ordered Hf$_{0.125}$Zr$_{0.875}$ (11$\bar{2}$0) [P$\bar{6}$m2, hexagonal], slab: large by BEEF-vdW, on RPBE's structures => E$_{ads}$ of CO (BEEF-vdW) -3.14 eV